crystal	symmetry	case	method	remark	result
Fe2Pd8Ag	-	(100) film, about 13 Å thick (on the ordered crystal's own axes), with Ru for the outermost Fe	HSE06 hybrid DFT	-	calculated band gap 0.0 eV
Y3Ga2Ge2	C2/m, no. 12	-	r2SCAN meta-GGA	-	volume 22 Å³ per atom
Mg2CuAs2O8 (001) surface	P-1, no. 2	slab thickness = 12.4 Å	r2SCAN meta-GGA	-	surface energy 0.5 J/m²
Ti6Nb3FeCo2	Cmmm, no. 65	-	PET-OMat-S (machine-learned potential)	-	shear modulus (Hill average) 44.49 GPa; Young's modulus (Hill average) 121.3 GPa; highest zone-centre vibration of the computed cell 269.3 cm⁻¹; energy of mixing from Ti2NbCo and Ti2NbFe in the P4/mmm structure 3.888 meV/atom; Poisson's ratio (Hill average) 0.363; longitudinal speed of sound in a polycrystal 5.573 km/s
Sc2Pt10SbAs	I4/mmm, no. 139	-	MACE-MPA-0 (machine-learned potential)	-	formation energy -0.7 eV per atom
Mg4In2N (110) surface	I4_1/amd, no. 141	slab thickness = 7.7 Å	SCAN+rVV10	doubtful: it includes the strain energy of another functional's geometry	surface energy 1.2 J/m²
Al3NPAs	P1, no. 1	antimony substitutional on phosphorus (site 2 of 2), 1-in-8 replacement	HISS	doubtful: the cell isn't fully relaxed	calculated widest gap near the Fermi level 0.474 eV; calculated gap between filled and empty levels 0.474 eV
ScGaAl6N8	Pm, no. 6	neutral vacancy on the nitrogen sublattice (site 2 of 8), 32-atom supercell, elemental reference states	SevenNet-l3i5+D3(BJ) (machine-learned potential)	-	formation energy 4.3 eV
Pt10GeSi4	P-1, no. 2	gallium substitutional on silicon (site 2 of 2), 1-in-8 replacement	r2SCAN+SOC	doubtful: it includes the strain energy of another functional's geometry	substitution energy 0.3 eV
Sc2AsSb	P4/mmm	(110) surface, 11.2 Å film	HISS+SOC	doubtful	calculated band gap 0.2 eV
Ca3ZnAl3Ge2 (10-10) surface	P-62m, no. 189	slab thickness = 6.0 Å	HISS	-	calculated band gap 0.0 eV
Pb4Cd2S3Se3	C2/m	(010) surface, 6.2 Å film	HISS+SOC	doubtful: the k-points may have missed a band edge, or a crossing of bands	ionization potential 5.0 eV